First-principles data

With r²SCAN, we obtain for the Si-W pair (Si_{Hf}–W_{Hf}) in monoclinic HfO₂ in P2₁/c (charge 0, C1 symmetry) a mean separation of the defect's silicon atom from 3 neighbouring oxygen atoms of 1.667 Å and a net integrated spin magnetization of 2 μ_B.